Calculated properties

We ran r2SCAN on InSb2Se4Te2Tl3 (space group P-3m1) and found that its electronic permittivity is 18.37, its lowest optical vibration is 22 cm⁻¹, its highest vibration at Γ, with the longitudinal shift is 180 cm⁻¹, its largest principal refractive index is 4.29 and its mean Born charge of In is 4.94 e. When Sn13O24 (space group P42/m) is calculated with r2SCAN, the volume is 12.8 Å³/atom.